Q: What does r²SCAN give for an O atom (bonded to 1 Ga and 2 Zn; 2.71 Å from the defect) at interstitial H (charge -1; as H on metal; nearest metals Ga at 1.6 Å, Ga at 2.3 Å, Zn at 2.6 Å, Zn at 3.1 Å and Zn at 3.3 Å) in amorphous multicomponent oxide with In, Ga and Zn cations in a mole ratio of 1:3:6 (remark: such values missed their lab check; a learned potential made the glass; usually not the lowest form at this charge)?
A: The quadrupole coupling C_Q of ¹⁷O is 4.59 MHz and the field-gradient asymmetry η is 0.85.